Calculated properties

Ga_Ag substitutional defect at the Σ5(310)[001] STGB in fcc Ag, 0.27 nm² of boundary per Ga atom, tensile test along the boundary normal at T = 0 K, in-plane lattice constants held fixed, 40-site bicrystal, shortest in-plane dimension 4.1 Å, boundary separation 13 Å by DFT-r2SCAN → mean lateral stress (at the highest normal stress, tension positive) 7.6 GPa, shear stress on the boundary plane (at the highest normal stress) 0.1 GPa
perfect crystal of fcc Cu, pulled normal to (113) at 0 K with the lateral lattice held and no shear, in its smallest cell, which allows no slip by DFT-r2SCAN → mean lateral stress (at the highest normal stress, tension positive) 15.7 GPa